Relaxed structures from a DFT study of interstitial O near the interface of amorphous HfO2 on amorphous InGaZn4O7

They can include metastable forms and reference structures, such as a clean host or a free molecule. Learned potentials proposed many of the starting structures, and made any amorphous part.

A periodic cell (Ga11Hf40In11O158Zn44), relaxed in HSE06:
264
Lattice="11 0 0 0 11 0 0 0 26.5684" pbc="T T T"
O 4.499 8.564 0.071
O 10.963 7.026 0.54
O 2.988 6.442 0.625
In 1.491 2.472 0.82
O 9.667 9.317 0.78
O 6.847 9.055 0.912
Zn 0.232 10.443 0.886
Zn 7.32 7.155 1.079
O 6.147 5.589 1.262
Zn 2.974 8.331 1.359
O 1.959 9.882 1.419
O 5.109 0.003 1.494
Zn 5.806 1.838 1.455
O 1.337 4.43 1.476
In 8.11 10.609 1.575
O 10.602 1.914 2.024
Zn 4.392 5.954 1.959
Zn 3.285 0.059 2.199
Zn 10.129 7.823 2.17
O 10.345 0.499 2.306
O 7.612 1.516 2.372
O 2.454 1.821 2.545
O 5.196 3.367 2.509
Zn 5.606 9.219 2.457
O 8.731 4.247 2.711
Zn 6.752 4.476 2.743
O 8.363 7.254 2.796
O 4.329 7.84 2.806
Ga 9.012 2.502 2.938
Zn 1.443 5.218 3.205
O 3.402 5.516 3.644
O 7.09 10.018 3.554
O 0.066 6.492 3.681
Zn 0.859 1.982 3.802
In 3.637 3.233 3.764
O 10.238 9.115 3.905
O 3.967 10.601 4.029
In 8.942 5.755 4.182
Zn 5.78 0.254 4.37
Zn 8.207 8.69 4.402
O 9.884 1.996 4.536
O 1.682 3.609 4.476
Ga 3.703 7.194 4.474
Zn 10.108 10.969 4.548
O 2.19 8.37 4.602
O 6.969 4.931 4.659
Ga 0.396 7.944 4.78
O 4.966 2.116 5.02
O 1.222 0.351 5.099
Ga 2.694 10.081 5.183
Zn 6.274 3.419 5.552
O 8.209 7.239 5.698
O 5.008 7.451 5.715
O 9.947 4.992 5.897
Zn 0.936 4.708 5.971
Zn 6.457 6.196 6.148
O 8.919 10.534 6.055
Zn 9.496 3.1 6.179
O 6.005 10.898 6.359
O 2.199 6.044 6.48
O 0.018 7.962 6.57
Ga 1.136 1.355 6.676
Zn 4.627 1.313 6.757
O 7.703 2.472 6.767
Zn 5.322 9.046 6.778
Ga 7.672 0.552 6.929
O 5.301 4.552 6.947
O 3.313 9.624 6.88
O 0.384 2.988 6.957
In 9.41 6.609 7.346
Zn 10.124 9.608 7.305
O 2.812 1.198 7.424
Zn 3.632 5.297 7.532
Zn 1.854 7.565 7.67
O 0.141 0.257 7.759
O 7.584 5.562 8.011
O 6.308 8.373 8.372
O 5.218 2.032 8.494
In 6.539 3.683 8.459
Ga 2.64 10.472 8.475
O 7.697 0.276 8.735
O 10.645 5.598 8.746
O 9.364 8.432 8.727
Zn 0.619 3.908 8.751
O 3.489 6.888 8.922
O 1.483 9.06 8.872
O 2.574 4.14 8.97
Zn 3.305 2.354 9.221
Ga 0.245 0.926 9.475
Zn 4.604 8.368 9.491
Zn 5.731 0.551 9.604
In 6.707 6.473 9.649
O 4.181 10.267 9.602
O 10.668 2.59 9.83
In 7.676 9.36 9.796
O 2.04 0.766 9.852
O 5.35 4.892 10.073
In 10.906 8.944 10.265
Zn 8.26 1.358 10.427
O 7.36 3.123 10.411
O 10.112 10.874 10.403
In 3.307 5.501 10.495
Ga 10.255 5.932 10.484
O 8.41 6.121 10.895
O 6.04 8.001 10.88
O 4.073 2.086 11.051
O 0.489 7.149 11.078
O 6.894 10.995 11.078
Zn 5.57 3.333 11.387
O 8.908 8.868 11.477
In 3.333 10.983 11.54
Zn 8.414 4.268 11.642
O 10.415 4.561 11.721
Zn 10.754 2.631 11.79
O 1.603 9.819 11.949
O 2.292 4.601 12.109
O 3.697 6.913 12.1
Zn 2.037 7.964 12.166
Zn 9.414 10.611 12.246
O 9.072 1.595 12.297
Zn 2.748 2.669 12.412
Zn 8.293 7.397 12.557
Ga 5.15 7.951 12.603
O 4.713 9.745 12.599
Zn 6.376 10.783 12.935
O 1.018 1.839 12.979
Zn 0.559 5.443 13.084
O 5.142 4.008 13.183
O 6.537 7.023 13.43
O 3.718 0.945 13.463
O 8.179 4.095 13.565
Zn 3.482 5.107 13.643
Zn 1.05 10.859 13.694
O 6.539 1.613 13.781
O 1.388 7.12 13.78
Ga 8.266 2.267 13.867
O 9.545 6.658 13.887
O 10.204 9.966 13.876
Zn 6.49 5.081 13.986
Zn 10.744 8.116 14.334
O 7.178 9.587 14.273
O 2.955 3.197 14.417
O 10.93 4.263 14.641
Zn 4.075 10.264 14.612
Hf 4.807 2.231 14.683
O 4.518 8.198 14.72
O 2.189 9.723 14.903
Hf 1.134 2.685 14.988
O 9.306 1.522 15.183
Hf 9.282 5.255 15.352
Hf 2.577 7.711 15.423
Hf 8.745 10.323 15.373
O 3.104 5.755 15.454
Hf 6.513 7.837 15.528
O 0.974 0.851 15.598
O 7.274 5.887 15.618
O 4.774 0.685 16.021
O 5.111 3.765 16.042
O 8.474 8.341 16.108
O 8.203 3.756 16.239
O 0.647 7.942 16.158
O 7.539 0.459 16.542
O 10.249 9.991 16.619
O 1.83 3.303 16.811
Hf 1.308 10.268 16.864
O 5.399 6.563 17.014
O 5.874 9.097 16.997
Hf 3.393 4.611 17.123
O 9.828 6.021 17.134
Hf 8.74 2.058 17.226
O 2.903 8.752 17.196
Hf 6.606 4.704 17.378
Hf 10.096 8.031 17.457
Hf 5.857 0.059 17.663
O 1.949 0.686 18.073
O 10.259 3.496 18.052
Hf 4.482 7.913 18.184
O 10.162 1.02 18.293
O 7.253 2.847 18.33
O 2.994 6.203 18.314
Hf 0.916 2.288 18.51
O 4.896 4.243 18.497
O 0.321 9.383 18.643
O 7.695 5.795 18.751
O 8.754 8.646 18.911
O 7.514 0.268 18.999
O 4.752 9.859 18.965
O 5.104 1.462 19.206
O 2.338 3.772 19.206
Hf 9.568 5.074 19.189
O 0.337 6.848 19.342
Hf 9.38 10.581 19.565
O 5.656 7.407 19.818
Hf 4.203 3.199 20.083
Hf 1.874 5.652 20.074
Hf 7.223 1.956 20.309
Hf 7.681 7.65 20.281
O 8.668 3.604 20.37
Hf 1.087 8.732 20.356
O 0.645 1.968 20.514
O 2.788 7.547 20.602
O 2.416 10.276 20.553
Hf 4.374 10.939 20.557
O 10.963 4.645 20.72
O 9 1.092 20.839
O 9.015 6.378 20.921
O 5.914 3.375 21.102
O 10.901 10.306 21.05
O 3.349 1.631 21.181
O 3.596 4.966 21.17
O 8.381 9.486 21.282
O 6.18 0.491 21.423
Hf 10.025 2.703 21.565
Hf 4.715 7.362 21.649
Hf 1.597 0.675 21.822
O 4.738 9.418 21.895
O 6.733 7.963 22.139
O 10.99 7.958 22.06
O 1.434 5.918 22.291
Hf 10.257 5.86 22.45
O 5.785 5.854 22.589
O 7.888 2.51 22.654
Hf 6.637 10.011 22.7
Hf 9.917 9.819 22.844
O 10.868 1.125 22.931
O 1.775 3.251 22.966
Hf 6.574 4.042 22.955
O 1.678 9.696 23
Hf 2.998 4.671 23.121
O 10.34 3.909 23.19
O 3.59 7.221 23.338
O 8.308 5.452 23.417
Hf 1.56 7.679 23.455
O 4.653 3.462 23.615
O 8.323 10.845 23.559
O 2.357 0.983 23.781
O 8.876 8.216 23.758
Hf 7.137 7.046 24.058
O 5.787 0.589 24.233
Hf 0.583 2.437 24.462
O 0.002 6.661 24.459
O 6.132 8.886 24.482
Hf 7.8 1.483 24.637
O 10.834 9.598 24.731
Hf 4.098 1.859 24.829
Zn 9.178 4.1 24.88
O 2.492 5.636 24.85
O 7.219 3.546 24.953
Hf 1.894 10.399 24.984
O 9.593 2.064 25.079
O 5.623 6.07 25.179
O 2.212 8.382 25.259
Hf 3.948 7.115 25.438
O 2.424 2.854 25.591
Hf 9.856 8.02 25.624
O 0.028 4.05 25.743
O 3.72 10.983 25.696
O 8.18 6.958 25.889
O 0.851 0.816 26.109
Hf 5.631 10.177 26.055
Zn 5.945 4.389 26.236
O 7.348 0.41 26.327
O 5.121 2.599 26.349
Hf 1.127 5.588 26.391

A periodic cell (Ga11Hf40In11O158Zn44, charge -1, net moment 1 μB), relaxed in HSE06:
264
Lattice="11 0 0 0 11 0 0 0 26.5684" pbc="T T T"
O 4.312 8.542 0.177
O 8.516 2.447 0.257
O 10.95 7.054 0.532
O 2.941 6.392 0.635
In 1.64 2.457 0.827
O 9.726 9.425 0.837
Zn 0.165 10.747 1.026
Zn 7.328 6.992 1.131
O 6.649 8.814 1.075
O 6.159 5.419 1.31
Zn 5.094 1.8 1.422
O 1.292 4.409 1.436
Zn 2.794 8.255 1.475
O 5.074 10.904 1.54
O 1.801 9.859 1.581
In 7.951 10.283 1.711
Ga 9.297 2.33 1.92
O 0.063 1.614 1.976
Zn 4.42 5.941 1.978
Zn 10.166 7.847 2.183
O 2.951 1.85 2.313
Zn 3.226 10.901 2.318
O 5.465 3.097 2.706
O 8.917 3.92 2.728
Zn 6.973 4.235 2.668
Zn 5.429 9.046 2.684
O 8.64 0.848 2.836
O 8.444 7.109 2.775
O 4.132 7.669 2.893
Zn 1.458 5.109 3.189
O 3.46 5.313 3.621
O 0.124 6.468 3.656
O 6.971 9.825 3.674
Zn 0.871 1.793 3.761
In 3.74 3.17 3.827
O 10.17 9.131 3.899
O 4.117 10.322 4.003
In 9.07 5.579 4.113
Zn 9.575 0.067 4.404
O 1.711 3.468 4.377
Zn 5.786 0.182 4.48
Zn 8.21 8.577 4.485
O 7.101 4.805 4.591
O 2.167 8.294 4.628
Ga 3.558 6.94 4.653
Ga 0.36 7.968 4.747
O 1.64 0.337 4.989
O 10.442 1.639 5.142
O 5 2.011 5.095
Ga 2.807 9.95 5.198
Zn 6.388 3.302 5.493
O 8.269 7.088 5.681
O 5.047 7.343 5.673
Zn 1.087 4.605 5.927
O 10.069 4.915 5.868
Zn 6.513 6.088 6.03
O 8.747 10.356 6.054
Zn 9.622 3.037 6.218
O 2.42 6.047 6.243
Ga 0.977 1.303 6.454
O 5.939 10.835 6.46
O 0.064 7.92 6.561
Zn 4.556 1.269 6.816
O 7.763 2.401 6.753
Zn 5.354 8.927 6.751
O 5.37 4.505 6.873
O 3.317 9.43 6.923
Ga 7.632 0.491 6.96
O 0.591 3.036 7.05
Zn 10.108 9.573 7.248
In 9.477 6.531 7.32
O 2.74 1.107 7.414
Zn 3.725 5.291 7.521
Zn 2.011 7.681 7.521
O 0.095 0.232 7.69
O 7.662 5.485 8.024
In 6.575 3.654 8.421
O 6.342 8.327 8.36
O 5.213 2.039 8.508
Ga 2.624 10.487 8.455
O 9.364 8.409 8.709
O 7.695 0.266 8.762
Zn 0.673 3.912 8.782
O 10.7 5.604 8.761
O 3.507 6.9 8.841
O 2.643 4.178 8.95
O 1.495 9.068 8.864
Zn 3.261 2.335 9.182
Ga 0.235 0.935 9.388
Zn 4.617 8.383 9.457
Zn 5.72 0.555 9.618
In 6.747 6.474 9.594
O 4.171 10.274 9.598
O 10.657 2.59 9.813
In 7.686 9.356 9.796
O 2.014 0.786 9.862
O 5.366 4.922 10.033
In 10.899 8.944 10.203
Zn 8.26 1.357 10.432
O 7.359 3.123 10.405
O 10.126 10.883 10.372
In 3.331 5.541 10.463
Ga 10.269 5.948 10.483
O 6.058 8.005 10.847
O 8.422 6.138 10.889
O 4.051 2.11 11.038
O 6.887 0.003 11.087
O 0.475 7.182 11.1
Zn 5.557 3.358 11.347
In 3.325 0.007 11.53
O 8.914 8.888 11.473
Zn 8.421 4.278 11.614
O 10.427 4.571 11.714
Zn 10.758 2.629 11.759
O 3.696 6.97 12.046
O 1.61 9.858 11.978
O 2.302 4.651 12.085
Zn 2.029 8.003 12.164
Zn 9.464 10.621 12.226
O 9.08 1.601 12.289
Zn 2.733 2.707 12.382
Zn 8.294 7.413 12.543
Ga 5.166 7.981 12.548
O 4.717 9.765 12.589
Zn 6.378 10.805 12.937
O 1.016 1.875 12.979
Zn 0.577 5.476 13.065
O 5.149 4.043 13.15
O 6.529 7.065 13.419
O 3.723 0.959 13.466
O 8.183 4.124 13.541
Zn 3.49 5.126 13.629
Zn 1.063 10.893 13.698
O 6.539 1.64 13.777
Ga 8.264 2.296 13.84
O 1.398 7.159 13.789
O 9.543 6.701 13.888
O 10.211 9.994 13.884
Zn 6.494 5.114 13.963
Zn 10.756 8.148 14.336
O 7.168 9.62 14.292
O 2.952 3.227 14.377
O 10.939 4.31 14.633
Zn 4.089 10.293 14.613
Hf 4.803 2.255 14.667
O 4.516 8.242 14.742
O 2.199 9.768 14.923
Hf 1.136 2.726 14.979
O 9.289 1.551 15.168
Hf 9.287 5.296 15.343
O 3.104 5.796 15.429
Hf 2.588 7.756 15.437
Hf 8.745 10.354 15.374
Hf 6.502 7.877 15.531
O 0.963 0.893 15.597
O 7.27 5.93 15.598
O 4.795 0.729 16.027
O 5.089 3.813 15.996
O 8.471 8.389 16.132
O 8.192 3.797 16.204
O 0.654 8.008 16.174
O 7.568 0.468 16.579
O 10.248 10.048 16.638
O 1.875 3.327 16.788
Hf 1.313 10.309 16.867
O 5.386 6.597 17.017
O 5.875 9.131 17.016
Hf 3.394 4.662 17.099
O 9.848 6.089 17.11
Hf 8.747 2.114 17.194
O 2.918 8.794 17.215
Hf 6.593 4.709 17.343
Hf 10.095 8.095 17.471
Hf 5.872 0.102 17.684
O 10.305 3.558 17.904
O 1.938 0.741 18.066
O 7.18 2.803 18.241
Hf 4.493 7.951 18.205
O 10.133 1.089 18.32
O 2.991 6.248 18.311
Hf 0.904 2.343 18.494
O 4.875 4.257 18.464
O 7.7 5.745 18.676
O 0.32 9.45 18.663
O 8.772 8.681 18.967
O 4.77 9.892 18.996
O 7.49 0.261 19.058
Hf 9.573 5.112 19.111
O 5.094 1.484 19.222
O 2.307 3.823 19.2
O 0.344 6.921 19.347
Hf 9.387 10.637 19.573
O 5.686 7.464 19.862
Hf 4.178 3.231 20.055
O 8.755 3.537 20.111
Hf 1.872 5.703 20.067
Hf 7.226 1.999 20.302
Hf 7.684 7.763 20.378
Hf 1.071 8.772 20.378
O 0.626 2.007 20.498
O 2.415 10.319 20.53
O 2.796 7.603 20.605
Hf 4.379 10.982 20.577
O 10.937 4.703 20.692
O 8.994 1.084 20.887
O 8.956 6.38 20.899
O 5.899 3.448 21.028
O 3.587 5.005 21.143
O 10.896 10.351 21.078
O 3.332 1.671 21.165
O 8.369 9.556 21.356
O 6.163 0.565 21.491
Hf 9.968 2.762 21.544
Hf 4.71 7.462 21.686
Hf 1.575 0.711 21.775
O 4.715 9.499 21.964
O 10.933 8 22.068
O 6.71 8.057 22.213
O 1.418 5.966 22.273
O 7.967 2.75 22.376
Hf 10.244 5.902 22.416
O 5.761 5.92 22.619
Hf 6.613 10.133 22.825
O 10.877 1.171 22.947
Hf 6.586 4.096 22.877
Hf 9.835 9.977 22.886
O 1.818 3.325 22.965
O 1.7 9.709 22.97
Hf 3.043 4.76 23.104
O 10.345 3.957 23.168
O 3.547 7.202 23.34
O 8.308 5.548 23.423
Hf 1.509 7.713 23.45
O 4.656 3.48 23.557
O 8.274 0.02 23.681
O 2.389 1.011 23.726
O 8.772 8.388 23.853
Hf 7.107 7.103 24.113
O 5.815 0.635 24.305
Hf 0.667 2.504 24.429
O 10.939 6.723 24.445
O 5.989 8.879 24.547
Hf 4.101 1.859 24.727
O 10.829 9.647 24.707
O 7.196 3.554 24.816
Zn 9.153 4.119 24.836
O 2.44 5.656 24.85
O 9.612 2.005 24.941
Hf 1.865 10.423 24.937
Hf 7.679 1.482 25.105
O 5.594 6.106 25.247
O 2.17 8.409 25.252
Hf 3.882 7.118 25.468
O 2.49 2.886 25.568
Hf 9.85 8.098 25.645
O 3.684 0.007 25.695
O 0.002 4.046 25.69
O 8.184 6.999 25.923
O 0.873 0.86 26.02
Zn 6.006 4.379 26.198
Hf 5.492 10.07 26.185
O 5.196 2.569 26.258
Hf 1.083 5.585 26.392
O 7.28 0.091 26.463

A periodic cell (Ga11Hf40In11O158Zn44, charge -1, net moment 1 μB), relaxed in HSE06:
264
Lattice="11 0 0 0 11 0 0 0 26.5684" pbc="T T T"
O 4.345 8.638 0.121
O 10.956 7.078 0.541
O 2.957 6.457 0.616
O 7.788 2.251 0.741
In 1.573 2.503 0.825
O 9.735 9.433 0.877
O 6.681 8.883 1.006
Zn 0.153 10.779 1.038
Zn 7.328 7.035 1.119
Zn 5.778 1.885 1.302
O 6.138 5.486 1.318
O 1.331 4.462 1.435
O 1.883 9.97 1.43
O 5.233 0.045 1.48
Zn 2.824 8.333 1.452
In 7.971 10.305 1.723
O 10.924 1.654 1.929
Zn 4.383 5.96 1.963
Zn 3.362 0.036 2.144
Ga 9.165 2.291 2.102
Zn 10.159 7.845 2.197
O 2.675 1.831 2.449
Zn 5.447 9.048 2.645
O 5.463 3.114 2.699
O 8.869 3.971 2.693
Zn 6.911 4.341 2.706
O 8.431 7.118 2.773
O 4.136 7.699 2.863
O 8.597 0.788 2.995
Zn 1.457 5.11 3.212
O 3.47 5.326 3.611
Zn 0.949 1.774 3.703
O 0.114 6.468 3.66
O 6.949 9.782 3.666
In 3.729 3.148 3.767
O 10.191 9.123 3.916
O 4.116 10.359 3.9
In 9.068 5.603 4.127
Zn 5.787 0.181 4.449
O 1.72 3.498 4.406
Zn 9.677 0.032 4.464
Zn 8.211 8.604 4.522
O 7.11 4.815 4.623
Ga 3.574 6.941 4.639
O 2.182 8.287 4.597
Ga 0.379 7.958 4.757
O 1.605 0.29 4.993
O 10.481 1.671 5.104
O 4.995 2.01 5.074
Ga 2.832 9.956 5.122
Zn 6.369 3.301 5.489
O 8.278 7.097 5.692
O 5.059 7.347 5.66
Zn 1.095 4.605 5.94
O 10.07 4.919 5.872
Zn 6.518 6.094 6.057
O 8.76 10.332 6.069
Zn 9.633 3.034 6.212
O 2.428 6.058 6.247
Ga 0.984 1.312 6.433
O 5.949 10.837 6.434
O 0.079 7.911 6.567
O 7.771 2.396 6.744
Zn 5.358 8.933 6.74
Zn 4.562 1.272 6.796
Ga 7.639 0.486 6.948
O 5.372 4.503 6.884
O 3.334 9.45 6.873
O 0.584 3.034 7.061
In 9.486 6.527 7.327
Zn 10.135 9.565 7.261
O 2.745 1.123 7.399
Zn 3.724 5.286 7.521
Zn 2.028 7.682 7.506
O 0.09 0.246 7.675
O 7.661 5.485 8.026
In 6.582 3.645 8.419
O 6.348 8.324 8.354
Ga 2.636 10.492 8.418
O 5.217 2.032 8.499
O 9.381 8.401 8.715
O 7.694 0.261 8.755
Zn 0.67 3.907 8.79
O 10.695 5.595 8.771
O 3.513 6.896 8.845
O 1.506 9.077 8.836
O 2.642 4.176 8.956
Zn 3.265 2.332 9.173
Ga 0.238 0.935 9.376
Zn 4.623 8.381 9.447
Zn 5.729 0.543 9.602
In 6.745 6.465 9.599
O 4.174 10.271 9.578
O 2.018 0.78 9.846
O 10.654 2.584 9.819
In 7.697 9.349 9.787
O 5.367 4.914 10.046
In 10.923 8.946 10.2
Zn 8.262 1.35 10.428
O 7.36 3.115 10.408
O 10.134 10.877 10.366
In 3.331 5.534 10.468
Ga 10.268 5.948 10.491
O 6.058 8.001 10.843
O 8.42 6.13 10.896
O 4.049 2.103 11.035
O 0.483 7.18 11.093
O 6.889 10.995 11.082
Zn 5.554 3.347 11.348
In 3.325 0 11.511
O 8.915 8.88 11.471
Zn 8.423 4.269 11.618
O 10.428 4.566 11.721
Zn 10.759 2.62 11.76
O 1.61 9.848 11.969
O 2.306 4.635 12.099
O 3.694 6.959 12.05
Zn 2.03 7.992 12.167
Zn 9.461 10.612 12.218
O 9.079 1.592 12.292
Zn 2.737 2.691 12.392
Zn 8.293 7.409 12.543
Ga 5.165 7.971 12.54
O 4.71 9.755 12.585
Zn 6.375 10.794 12.931
O 1.014 1.865 12.984
Zn 0.577 5.456 13.075
O 5.145 4.023 13.164
O 6.525 7.054 13.418
O 3.723 0.953 13.459
O 8.181 4.112 13.549
Zn 3.485 5.107 13.646
Zn 1.057 10.88 13.695
O 6.54 1.624 13.786
Ga 8.265 2.282 13.844
O 1.393 7.141 13.786
O 9.534 6.69 13.893
O 10.202 9.984 13.881
Zn 6.493 5.105 13.956
Zn 10.749 8.137 14.335
O 7.16 9.608 14.293
O 2.949 3.211 14.404
O 10.928 4.295 14.648
Zn 4.073 10.277 14.599
Hf 4.803 2.241 14.675
O 4.508 8.229 14.747
O 2.184 9.748 14.919
Hf 1.128 2.71 14.985
O 9.291 1.542 15.175
Hf 9.275 5.287 15.35
O 3.098 5.776 15.448
Hf 2.577 7.736 15.434
Hf 8.739 10.339 15.374
Hf 6.496 7.865 15.528
O 0.965 0.878 15.601
O 7.257 5.914 15.601
O 4.779 0.708 16.026
O 5.085 3.784 16.029
O 8.464 8.37 16.126
O 8.19 3.787 16.225
O 0.643 7.967 16.17
O 7.55 0.463 16.573
O 10.248 10.018 16.622
O 1.825 3.328 16.809
Hf 1.305 10.296 16.871
O 5.383 6.582 17.023
O 5.869 9.113 17.021
Hf 3.38 4.637 17.12
O 9.82 6.056 17.133
Hf 8.736 2.092 17.203
O 2.9 8.776 17.213
Hf 6.586 4.716 17.359
Hf 10.092 8.065 17.47
Hf 5.852 0.077 17.678
O 10.246 3.527 18.025
O 1.927 0.724 18.081
Hf 4.478 7.935 18.203
O 10.13 1.054 18.304
O 7.226 2.831 18.3
O 2.986 6.23 18.322
Hf 0.893 2.325 18.52
O 4.877 4.254 18.488
O 7.67 5.775 18.718
O 0.316 9.427 18.654
O 8.758 8.675 18.944
O 7.472 0.251 19.044
O 4.734 9.887 18.985
O 5.098 1.483 19.226
O 2.312 3.807 19.21
Hf 9.534 5.096 19.172
O 0.334 6.904 19.347
Hf 9.367 10.618 19.577
O 5.658 7.452 19.852
Hf 4.181 3.231 20.084
Hf 1.855 5.69 20.078
Hf 7.195 1.972 20.303
O 8.651 3.611 20.329
Hf 7.667 7.736 20.339
Hf 1.065 8.77 20.374
O 0.603 2.003 20.517
O 2.775 7.583 20.62
O 2.401 10.313 20.573
Hf 4.361 10.97 20.578
O 10.932 4.693 20.705
O 8.967 1.112 20.856
O 8.969 6.404 20.909
O 5.905 3.417 21.079
O 10.876 10.343 21.061
O 3.326 1.668 21.169
O 3.572 4.986 21.179
O 8.354 9.541 21.325
O 6.147 0.549 21.483
Hf 9.97 2.736 21.584
Hf 4.703 7.418 21.689
Hf 1.572 0.721 21.823
O 4.727 9.471 21.933
O 10.948 7.99 22.061
O 6.714 8.022 22.191
O 1.413 5.946 22.288
Hf 10.234 5.907 22.432
O 5.762 5.904 22.639
O 7.912 2.59 22.653
Hf 6.628 10.081 22.771
O 10.847 1.145 22.943
O 1.746 3.247 22.93
Hf 6.559 4.072 22.931
Hf 9.888 9.92 22.884
O 1.616 9.725 23.009
Hf 2.956 4.677 23.121
O 10.325 3.966 23.173
O 8.301 5.528 23.422
O 3.567 7.296 23.358
Hf 1.528 7.711 23.453
O 4.627 3.478 23.572
O 8.292 10.959 23.611
O 2.382 0.983 23.759
O 8.818 8.334 23.82
Hf 7.12 7.1 24.107
O 5.795 0.641 24.342
Hf 0.56 2.482 24.473
O 10.952 6.734 24.451
O 6.075 8.922 24.529
Hf 7.779 1.548 24.826
Hf 4.063 1.881 24.794
Zn 9.149 4.172 24.842
O 2.453 5.688 24.825
O 10.79 9.683 24.758
O 7.169 3.609 24.913
Hf 1.852 10.431 24.999
O 9.59 2.123 25.057
O 5.602 6.163 25.255
O 2.135 8.408 25.27
O 2.391 2.923 25.538
Hf 3.893 7.171 25.462
O 3.682 0.038 25.741
O 10.979 4.119 25.709
Hf 9.86 8.104 25.657
O 8.192 7.008 25.921
O 0.838 0.886 26.024
Hf 5.552 10.159 26.133
Zn 5.921 4.434 26.216
O 4.99 2.717 26.32
O 7.446 0.228 26.402
Hf 1.098 5.626 26.383
